compound, system, theory, remark, result
amorphous oxide with a metal composition of In:Ga:Zn = 4:1:1, "O atom (neighbours Ga at 1.90 Å (which has 6 O), Zn at 1.96 Å (5 O), In at 2.02 Å (5 O); 3.18 Å from the defect) at an O vacancy (charge +2; the missing O was bonded to 3 In and 1 Zn; nearest metals In at 2.4 Å, In at 2.6 Å, Zn at 2.6 Å, In at 2.7 Å and In at 3.3 Å), 1 eV broadening, energy scale calibrated to ZnO's measured peak", LAK with a full core hole on r2SCAN geometries, not checked against measurements; a learned potential made the glass, X-ray absorption cross-section σ at O K-edge peak 1 of 4 1.02 Mb; cross section at the 2nd of 4 maxima in the O K-edge NEXAFS 0.55 Mb; O K-edge XANES intensity at the top of peak 3 of 4 (as a cross section) 0.67 Mb; O K-edge XAS peak cross-section (peak 4 of 4) 0.63 Mb
amorphous oxide with a metal composition of In:Ga:Zn = 3:1:2, "O atom (neighbours Zn at 1.92 Å (which has 5 O), In at 2.07 Å (5 O), In at 2.10 Å (6 O)), defect-free, quenched sample 1, 1 eV broadening, energy scale calibrated to ZnO's measured peak", r2SCAN with half a core hole, not checked against measurements; a learned potential made the glass, X-ray absorption cross-section σ at O K-edge peak 1 of 3 0.75 Mb; cross section at the 2nd of 3 maxima in the O K-edge NEXAFS 0.98 Mb; O K-edge XANES intensity at the top of peak 3 of 3 (as a cross section) 0.55 Mb
"InGaZnO₄ (amorphous, low density, 5.24 g/cm³)", "O atom (neighbours Zn at 1.85 Å (which has 4 O), Zn at 1.96 Å (4 O), In at 2.04 Å (5 O)), defect-free, quenched sample 4, 1 eV broadening, energy scale calibrated to ZnO's measured peak", r2SCAN with half a core hole, not checked against measurements; a learned potential made the glass, X-ray absorption cross-section σ at O K-edge peak 1 of 3 1.07 Mb; cross section at the 2nd of 3 maxima in the O K-edge NEXAFS 0.66 Mb; O K-edge XANES intensity at the top of peak 3 of 3 (as a cross section) 0.56 Mb
a-In-Ga-O (cation ratio In:Ga = 1:1), "O atom (neighbours Ga at 1.90 Å (which has 5 O), Ga at 2.01 Å (5 O), Ga at 2.07 Å (5 O), In at 2.26 Å (6 O)), defect-free, quenched sample 1, 1 eV broadening, energy scale calibrated to ZnO's measured peak", r2SCAN with half a core hole, not checked against measurements; a learned potential made the glass, X-ray absorption cross-section σ at O K-edge peak 1 of 4 1.20 Mb; cross section at the 2nd of 4 maxima in the O K-edge NEXAFS 0.93 Mb; O K-edge XANES intensity at the top of peak 3 of 4 (as a cross section) 1.12 Mb; O K-edge XAS peak cross-section (peak 4 of 4) 0.48 Mb
amorphous In-Zn oxide (In:Zn = 1:3), "O atom (neighbours Zn at 2.07 Å (which has 4 O), In at 2.14 Å (6 O), In at 2.18 Å (6 O), In at 2.18 Å (6 O)), defect-free, quenched sample 4, 1 eV broadening, energy scale calibrated to ZnO's measured peak", LAK with a full core hole on r2SCAN geometries, not checked against measurements; a learned potential made the glass, X-ray absorption cross-section σ at O K-edge peak 1 of 4 1.20 Mb; cross section at the 2nd of 4 maxima in the O K-edge NEXAFS 0.77 Mb; O K-edge XANES intensity at the top of peak 3 of 4 (as a cross section) 0.63 Mb; O K-edge XAS peak cross-section (peak 4 of 4) 0.38 Mb
amorphous In-Ga oxide (In:Ga = 3:1), "O atom (neighbours Ga at 2.01 Å (which has 5 O), In at 2.18 Å (6 O), In at 2.18 Å (5 O), In at 2.19 Å (6 O); 3.07 Å from the defect) at an O vacancy (charge +2; the missing O was bonded to 3 In and 1 Ga; nearest metals Ga at 1.9 Å, In at 2.3 Å, In at 2.5 Å, In at 2.5 Å and In at 3.4 Å), 1 eV broadening, energy scale calibrated to ZnO's measured peak", r2SCAN with half a core hole, not checked against measurements; a learned potential made the glass; includes a lasting rearrangement of the glass, X-ray absorption cross-section σ at O K-edge peak 1 of 2 1.30 Mb; cross section at the 2nd of 2 maxima in the O K-edge NEXAFS 1.04 Mb
amorphous oxide with a metal composition of In:Ga:Zn = 1:1:4, "mean spectrum of 32 random O atoms, defect-free, 1 eV broadening, energy scale calibrated to ZnO's measured peak", r2SCAN with half a core hole, not checked against measurements; a learned potential made the glass, peak photoabsorption cross section in the single-peaked O K-edge spectrum 1.10 Mb
a-In-Zn-O (cation ratio In:Zn = 1:1), "O atom (neighbours In at 2.06 Å (which has 5 O), In at 2.14 Å (5 O), In at 2.19 Å (6 O); 3.16 Å from the defect) at an O vacancy (charge 0; the missing O was bonded to 3 In and 1 Zn; nearest metals In at 2.0 Å, In at 2.4 Å, Zn at 2.6 Å, In at 2.8 Å and Zn at 3.4 Å), 1 eV broadening, energy scale calibrated to ZnO's measured peak", r2SCAN with half a core hole, not checked against measurements; a learned potential made the glass, X-ray absorption cross-section σ at O K-edge peak 1 of 2 1.00 Mb; cross section at the 2nd of 2 maxima in the O K-edge NEXAFS 0.94 Mb
amorphous oxide with a metal composition of In:Ga:Zn = 1:1:2, "O atom (neighbours Zn at 1.93 Å (which has 4 O), In at 2.05 Å (5 O), In at 2.17 Å (5 O)), defect-free, quenched sample 2, 1 eV broadening, energy scale calibrated to ZnO's measured peak", r2SCAN with half a core hole, not checked against measurements; a learned potential made the glass, X-ray absorption cross-section σ at O K-edge peak 1 of 3 1.01 Mb; cross section at the 2nd of 3 maxima in the O K-edge NEXAFS 0.97 Mb; O K-edge XANES intensity at the top of peak 3 of 3 (as a cross section) 0.49 Mb
amorphous In-Ga-Zn oxide (In:Ga:Zn = 5:1:3), "O atom (neighbours In at 2.07 Å (which has 5 O), In at 2.09 Å (6 O), In at 2.20 Å (6 O); 3.6 Å from the defect) at an O vacancy (charge 0; the missing O was bonded to 2 In, 1 Ga and 1 Zn; nearest metals In at 1.6 Å, In at 2.0 Å, Zn at 2.5 Å, Ga at 2.8 Å and Zn at 3.6 Å), 1 eV broadening, energy scale calibrated to ZnO's measured peak", LAK with a full core hole on r2SCAN geometries, not checked against measurements; a learned potential made the glass, X-ray absorption cross-section σ at O K-edge peak 1 of 3 0.95 Mb; cross section at the 2nd of 3 maxima in the O K-edge NEXAFS 0.72 Mb; O K-edge XANES intensity at the top of peak 3 of 3 (as a cross section) 0.31 Mb
amorphous oxide with a metal composition of In:Ga:Zn = 3:1:1, "O atom (neighbours In at 2.10 Å (which has 5 O), In at 2.12 Å (6 O), In at 2.12 Å (5 O); 2.23 Å from the defect) at an O vacancy (charge +2; the missing O was bonded to 3 In; nearest metals In at 2.2 Å, In at 2.2 Å, In at 2.7 Å, In at 3.4 Å and In at 3.6 Å), 1 eV broadening, energy scale calibrated to ZnO's measured peak", LAK with a full core hole on r2SCAN geometries, not checked against measurements; a learned potential made the glass; includes a lasting rearrangement of the glass, X-ray absorption cross-section σ at O K-edge peak 1 of 2 1.26 Mb; cross section at the 2nd of 2 maxima in the O K-edge NEXAFS 0.52 Mb
amorphous oxide with a metal composition of In:Ga:Zn = 1:3:2, "O atom (neighbours Zn at 1.89 Å (which has 4 O), Zn at 1.92 Å (4 O), Zn at 2.03 Å (4 O), Ga at 2.07 Å (5 O)), defect-free, quenched sample 4, 1 eV broadening, energy scale calibrated to ZnO's measured peak", LAK with a full core hole on r2SCAN geometries, not checked against measurements; a learned potential made the glass, X-ray absorption cross-section σ at O K-edge peak 1 of 3 1.00 Mb; cross section at the 2nd of 3 maxima in the O K-edge NEXAFS 0.75 Mb; O K-edge XANES intensity at the top of peak 3 of 3 (as a cross section) 0.73 Mb
amorphous oxide with a metal composition of In:Ga:Zn = 2:1:1, "O atom (neighbours Ga at 1.89 Å (which has 4 O), In at 2.11 Å (6 O), Zn at 2.14 Å (4 O), In at 2.25 Å (6 O); 3.95 Å from the defect) at an O vacancy (charge +2; the missing O was bonded to 2 In, 1 Ga and 1 Zn; nearest metals Zn at 2.2 Å, Ga at 2.4 Å, In at 2.4 Å, In at 2.6 Å and Zn at 3.5 Å), 1 eV broadening, energy scale calibrated to ZnO's measured peak", r2SCAN with half a core hole, not checked against measurements; a learned potential made the glass, X-ray absorption cross-section σ at O K-edge peak 1 of 4 0.92 Mb; cross section at the 2nd of 4 maxima in the O K-edge NEXAFS 1.14 Mb; O K-edge XANES intensity at the top of peak 3 of 4 (as a cross section) 1.04 Mb; O K-edge XAS peak cross-section (peak 4 of 4) 0.67 Mb
amorphous oxide with a metal composition of In:Ga:Zn = 1:3:6, "O atom (neighbours Ga at 1.80 Å (which has 4 O), Zn at 1.96 Å (5 O), In at 2.14 Å (5 O)), defect-free, quenched sample 2, 1 eV broadening, energy scale calibrated to ZnO's measured peak", r2SCAN with a full core hole, not checked against measurements; a learned potential made the glass, X-ray absorption cross-section σ at O K-edge peak 1 of 3 0.82 Mb; cross section at the 2nd of 3 maxima in the O K-edge NEXAFS 0.84 Mb; O K-edge XANES intensity at the top of peak 3 of 3 (as a cross section) 1.04 Mb
am-Ga₂O₃, "O atom (neighbours Ga at 1.81 Å (which has 5 O), Ga at 1.84 Å (4 O), Ga at 1.88 Å (5 O)), defect-free, quenched sample 1, 1 eV broadening, energy scale calibrated to ZnO's measured peak", r2SCAN with a full core hole, not checked against measurements; a learned potential made the glass, X-ray absorption cross-section σ at O K-edge peak 1 of 2 0.93 Mb; cross section at the 2nd of 2 maxima in the O K-edge NEXAFS 1.50 Mb
amorphous oxide with a metal composition of In:Ga:Zn = 5:1:6, "O atom (neighbours In at 2.08 Å (which has 5 O), Ga at 2.09 Å (5 O), In at 2.12 Å (5 O), Zn at 2.14 Å (5 O)), defect-free, quenched sample 4, 1 eV broadening, energy scale calibrated to ZnO's measured peak", LAK with a full core hole on r2SCAN geometries, not checked against measurements; a learned potential made the glass, X-ray absorption cross-section σ at O K-edge peak 1 of 4 1.06 Mb; cross section at the 2nd of 4 maxima in the O K-edge NEXAFS 0.66 Mb; O K-edge XANES intensity at the top of peak 3 of 4 (as a cross section) 0.64 Mb; O K-edge XAS peak cross-section (peak 4 of 4) 0.38 Mb